Calculated properties

* Ru(0001), with a quarter layer of O in hcp hollows (2×2), band of the antisymmetric W-F stretch of F bonded to Ru and W (one mode per cell) at the reacting site after the step WF6 → WF5* + F*, 1.0 nm² cell: PBEsol (remark: such values missed their lab check in r2SCAN+rVV10; the product may have lower forms) harmonic frequency 465 cm⁻¹
* ZnInGaO$_{4}$ (indium gallium zinc oxide) (space group R3m), Zn-site Ag, ordered host, 1×10²⁰ defects per cm³ in charge state +1, excluding free-carrier scattering: r2SCAN + T-matrix and Boltzmann transport (remark: this method missed its lab check on dopants that give free carriers; the real, disordered material conducts heat much less well) mean rate of pure mass-difference scattering of phonons by defects at 0.5 THz 0.0023 ns⁻¹, mean rate of pure mass-difference scattering of phonons by defects at 1 THz 0.044 ns⁻¹, mean rate of pure mass-difference scattering of phonons by defects at 1.5 THz 0.31 ns⁻¹, mean rate of pure mass-difference scattering of phonons by defects at 2 THz 1.6 ns⁻¹, mean rate of pure mass-difference scattering of phonons by defects at 3 THz 19 ns⁻¹, mean rate of pure mass-difference scattering of phonons by defects at 4 THz 30 ns⁻¹
* the reaction Al(CH3CH(CH2)CH3)* + H* → Al* + CH3CH(CH3)CH3* on Al-terminated D023-ZrAl3(110): harmonic transition-state theory on optB88-vdW//rev-vdW-DF2 (remark: the same calculation in rev-vdW-DF2 missed its lab check on barriers) log10 of the forward rate constant in site⁻¹ s⁻¹ at 200 °C and unit coverages -6.9, log10 of the forward rate constant in site⁻¹ s⁻¹ at 300 °C and unit coverages -3.4, log10 of the forward rate constant in site⁻¹ s⁻¹ at 400 °C and unit coverages -0.9, lg(k$_{rev}$/s⁻¹) at 300 °C, site-normalised, unit coverages -4.7
* amorphous In-Zn oxide (In:Zn = 2:1), O atom (bonded to 4 In at 2.05 to 2.23 Å), defect-free, quenched sample 5: r2SCAN (remark: such values missed their lab check; a learned potential made the glass) ¹⁷O quadrupole coupling C_Q (eQV_zz/h) -1.90 MHz, asymmetry η$_{Q}$ of the quadrupole coupling tensor 0.73
* H interstitial near the interface of pseudomorphic Al$_{0.5}$Ga$_{0.5}$N with GaN(0001), in the GaN layer, 5.3 Å from its Ga-polar (0001) boundary with Al$_{0.5}$Ga$_{0.5}$N (interface 1), +1 state bonded to 1 N, -1 state to 3 Ga: HSE06 (remark: one site in one model) nearest-neighbour distance of the H atom (H–Ga), q = -1 1.832 Å
* SiO$_{2}$(101) (α-cristobalite, 4.9 single silanols/nm²), reaction O-SiH2(NHtBu)* + NH2 → O-SiH(NHtBu)* + NH3 (hydrogen abstraction by a radical; following O-H* + SiH2(NHtBu)2 → O-SiH2(NHtBu)* + tBuNH2; the grafted Si is bonded to one O of the surface), in-plane supercell area of 1.63 nm²: r2SCAN+rVV10 (remark: not checked against measurements; depends by tenths of an eV on whether the radical is hydrogen-bonded; depends on whether the radical takes a hydrogen bond) ΔE‡ relative to the adsorbed reactants 0.44 eV, relative energy of the TS (separated reactants = 0) -0.08 eV, activation barrier for the reverse reaction, starting from the adsorbed products 1.36 eV, effective barrier with desorption included (largest climb from any state to a later one along the reaction path) 0.66 eV
* aqueous oxidation of the Si-Sb bond of Si(OH)3-SbH2 (a cluster model of antimony-doped silicon) by peracetic acid, 3 further explicit waters, etchant at 1 mol/L, a second alternative to the lowest path found, multistep oxidation: ωB97M-V/C-PCM//B3LYP-D4 (remark: this method missed its lab check; rough, as a constrained structure stands in for a saddle) activation free energy at 25 °C (largest rise from the reactants or any earlier minimum) 85.8 kJ mol⁻¹
* amorphous oxide of Ga and Zn in the atomic ratio 1:2, Zn atom (with a share of the trapped electrons; neighbours O at 1.95, 1.97 and 2.07 Å; nearest metal Zn at 2.48 Å; 1.73 Å from the defect) at an O vacancy (charge 0; the missing O was bonded to 4 Zn; nearest metals Zn at 1.4 Å, Zn at 1.4 Å, Zn at 1.7 Å, Zn at 3.1 Å and Zn at 3.4 Å): r2SCAN (remark: not checked against measurements; a learned potential made the glass; with the core hole its sign may differ) Zn 1s binding energy shift in the initial-state approximation, relative to the Zn mean in the pristine film 0.70 eV, Zn 1s binding energy shift in the initial-state approximation, relative to the same atom without the defect 0.80 eV
* vapor-phase protonolysis of Ir(acac)(CO)$_{2}$ with CH$_{3}$SH, yielding Ir(CH$_{3}$S)(CO)$_{2}$ + 4-hydroxypent-3-en-2-one, Hacac: acetylacetone (enol), acac: acetylacetonate: ωB97M-V//ωB97X-D3(BJ) (remark: this method missed its lab check on transition metals' reaction enthalpies) reaction enthalpy ΔH$_{r}$ (298 K) 98.5 kJ mol⁻¹, Gibbs free energy change for the reaction at 100 °C and 1 bar 90.6 kJ mol⁻¹, Gibbs free energy change for the reaction at 200 °C and 1 bar 88.2 kJ mol⁻¹, Gibbs free energy change for the reaction at 300 °C and 1 bar 85.9 kJ mol⁻¹, Gibbs free energy change for the reaction at 400 °C and 1 bar 83.6 kJ mol⁻¹
* bare HfO$_{2}$(-111) (monoclinic), reaction H2O → OH* + H* (dissociative adsorption), in-plane supercell area of 1.31 nm²: r2SCAN+rVV10 (remark: charges from the smooth valence density) Bader partial charge q of the Hf reaction center in the transition state 2.68 e, Bader partial charge q of the H reaction center in the transition state 0.65 e
* AlTi$_{2}$C (space group P6$_{3}$/mmc), brittle cleavage parallel to the (10-10) crystallographic plane, MAX-phase structure, a corrugated cut whose sides interlock by 0.88 Å, with Al outermost on both sides: r2SCAN (remark: not checked against measurements; r2SCAN probably overstates the clean faces' magnetism) ideal work of separation to form two surfaces relaxed with (1×1) periodicity 4.16 J m-2
* ScF3(100) at its sixfold site, reaction Sc* + F* + HBr(g) → ScBr* + HF(g) at a top Sc atom (originally bonded to 6 F), 1.62 nm² cell: RPBE//r2SCAN+rVV10 (remark: not checked against measurements) energy of reaction for ligand uptake 0.28 eV